Computed values

Formula; Space group; Case; Method; Result
YBi2O4Cl; P4/mmm; +2.25% equibiaxial strain in (110); PBEsol; out-of-plane strain normal to (110) -0.754 %
BaSnO2; R3m; -; PBE; ΔEf -1.81 eV per atom
ordered Zn0.5Hg0.5Se0.75Te0.25; Pm; 2 GPa; PBEsol; "length of lattice vector a 6.949 Å; b-axis lattice constant 4.151 Å; unit-cell edge length c 7.173 Å; calculated density 7.196 g/cm³; average distance from each atom to its closest neighbor 2.509 Å; d_min(Te–first shell) 2.588 Å"
luzonite-type Ga0.75In0.25N; -; -; PBE; atomic volume 13.0 Å³/atom